LaZrScSi in C2/m, 2 + 2 superlattice; HSE06; calculated energy band gap: 0.00 eV